First-principles data

According to PBEsol, Gd2CuPtAl8Ge4 [No. 12] has a net magnetic moment of 0.88 μB/atom.